formula, theory, remark, Rh-C bond length in the transition state (breaking bond) [Å], TS C···H distance (bond formation) [Å], "imaginary frequency of the transition state (magnitude, rigid slab) [cm⁻¹]", net adsorbate charge at the transition state from Bader analysis [e], ΔZPE‡ (forward) [eV]
surface reaction Rh(CH2CHCH2)(CO)2* + H* ⟶ Rh(CO)2* + CH3CHCH2* on the Rh(100) slab, rev-vdW-DF2, "the saddle is only one stage's, and another may be higher; DFT didn't follow the whole path", 2.51, 1.48, 917, -0.28, -0.01